At the BLYP level, the (10-10) surface of δ′-NbN in P63/mmc (7.7 Å film) (remark: doubtful: it includes the strain energy of another functional's geometry) shows a surface energy σ of 1.74 J/m².

At the DFT-PBE level, HfN₃Zr₂(100) in P2₁/m (5.6 Å film) shows a surface energy σ of 2.47 J/m².

According to SevenNet-l3i5 (machine-learned potential), BiCoTi(110) in F-43m (6.3 Å film) has a surface energy σ of 1.30 J/m².

According to SevenNet-0 (machine-learned potential), CrPdSb₂(10-10) in P-3m1 (7.1 Å film) has a surface energy σ of 0.56 J/m².

At the DFT-PBEsol level, Ga₂Ge₂ScZr(010) in Amm2 (3.9 Å film) shows a surface energy σ of 1.37 J/m².

According to r²SCAN+rVV10, AsFeLi(100) in P4/nmm (7.5 Å film) (remark: doubtful: it includes the strain energy of another functional's geometry) has a surface energy σ of 1.69 J/m².

According to DFT-PBEsol, trirutile MgO₆Ta₂(001) (13.8 Å film) has a surface energy σ of 2.27 J/m².

At the WC level, the (110) surface of CsTlClI in P4mm (3.4 Å film) (remark: doubtful: it includes the strain energy of another functional's geometry) shows a surface energy σ of 0.13 J/m².